Computed values

| Formula | Symmetry | System | Functional | Remark | Result | experiment |
|---|---|---|---|---|---|---|
| YInSc2Te2 | P4mm | - | vdW-DF2 | - | V/N 29.4 Å³/atom | - |
| MgMoO4 | I41/amd | - | MS1 | doubtful: it includes the strain energy of another functional's geometry | formation energy per atom -2.30 eV per atom | MgMoO4 (C2/m): formation enthalpy = -341.2 kcal/mol (298 K, EMF) |
| triclinic CaMg3Ta2N6 | P1 | on the lattice of CaMg3As2N6 | DFT-PBEsol | without LO-TO splitting | highest-frequency Γ mode without LO–TO splitting 916 cm^-1 | - |
| tetragonal HfAu2 | I4/mmm | - | WC | - | formation energy per atom -0.60 eV per atom | - |
| monoclinic BiSAt | P21/m | - | HSE06+D3(BJ) | - | theoretical lowest direct band-gap energy E_dir 1.910 eV; hole effective mass (harmonic mean over directions) 0.557 m_0 | - |
| rhombohedral CBiO3 | R-3m | - | sX-LDA | - | V/N 12.9 Å³/atom | - |
| hexagonal PtCd5 | P-6m2 | - | r2SCAN-L | - | N(E) within ~0.2 eV of EF 0.343 states/eV per atom | - |
| trigonal ordered SnS0.25Se1.75 | P3m1 | - | HISS+SOC | - | theoretical lowest direct band-gap energy E_dir 1.440 eV | - |